## Cu3PdY2 (No. 25)
r²SCAN results
reflectance (450 nm): 48 %
reflectance (550 nm): 47 %
reflectance (633 nm): 70 %
reflectance (650 nm): 72 %

## Al3La3Ru2 (No. 12)
r²SCAN results
reflectance (450 nm): 51 %
reflectance (550 nm): 54 %
reflectance (633 nm): 56 %
reflectance (650 nm): 55 %

## TbNiGe3 (Cmmm)
r²SCAN results
reflectance (450 nm): 50 %
reflectance (550 nm): 54 %
reflectance (633 nm): 56 %
reflectance (650 nm): 57 %

## YNiPd (Imma)
r²SCAN results
reflectance (450 nm): 57 %
reflectance (550 nm): 63 %
reflectance (633 nm): 65 %
reflectance (650 nm): 64 %

## Ni4TaTi (No. 123)
r²SCAN results
reflectance (450 nm): 63 %
reflectance (550 nm): 52 %
reflectance (633 nm): 47 %
reflectance (650 nm): 46 %

## YZnZr (No. 63)
r²SCAN results
reflectance (450 nm): 56 %
reflectance (550 nm): 54 %
reflectance (633 nm): 51 %
reflectance (650 nm): 51 %

## Ag2HgGeO4 (Fmm2)
r²SCAN results
reflectance (450 nm): 15 %
reflectance (550 nm): 15 %
reflectance (633 nm): 15 %
reflectance (650 nm): 15 %

## Au4Ga3SiSr2 (No. 115)
r²SCAN results
reflectance (450 nm): 65 %
reflectance (550 nm): 66 %
reflectance (633 nm): 66 %
reflectance (650 nm): 67 %

## Ba4Zn6F19 (I23)
r²SCAN results
reflectance (450 nm): 3 %
reflectance (550 nm): 2 %
reflectance (633 nm): 1 %
reflectance (650 nm): 1 %

## BBe3Co4 (No. 123)
r²SCAN results
reflectance (450 nm): 49 %
reflectance (550 nm): 52 %
reflectance (633 nm): 51 %
reflectance (650 nm): 50 %

## B2Ni2Sr (No. 63)
r²SCAN results
reflectance (450 nm): 41 %
reflectance (550 nm): 44 %
reflectance (633 nm): 37 %
reflectance (650 nm): 35 %

## AuCoZr3 (No. 12)
r²SCAN results
reflectance (450 nm): 53 %
reflectance (550 nm): 60 %
reflectance (633 nm): 61 %
reflectance (650 nm): 62 %

## Nb2RhPt (P4/mmm)
r²SCAN results
reflectance (450 nm): 59 %
reflectance (550 nm): 64 %
reflectance (633 nm): 63 %
reflectance (650 nm): 63 %

## Al2PtRhTi2 (No. 187)
r²SCAN results
reflectance (450 nm): 56 %
reflectance (550 nm): 56 %
reflectance (633 nm): 59 %
reflectance (650 nm): 59 %

## P2ScY (No. 123)
r²SCAN results
reflectance (450 nm): 38 %
reflectance (550 nm): 39 %
reflectance (633 nm): 40 %
reflectance (650 nm): 40 %

## HgY (No. 221)
r²SCAN results
reflectance (450 nm): 53 %
reflectance (550 nm): 49 %
reflectance (633 nm): 48 %
reflectance (650 nm): 48 %